Computed values

DFT (r2SCAN) predicts that triclinic Ca<sub>2</sub>Ti<sub>5</sub>O<sub>12</sub> [#2] has a mean atomic volume of 11.0 Å³ per atom.